First-principles data

When a sheet of SbOBr (on the lattice of VOBr) is calculated with r²SCAN, the computed band gap is 1.25 eV.

We ran r²SCAN on monoclinic ordered Sn₀.₃Ge₀.₄Si₀.₃ (Cm) (-1% biaxial strain in the (001) plane) and found that its computed band gap is 0.00 eV.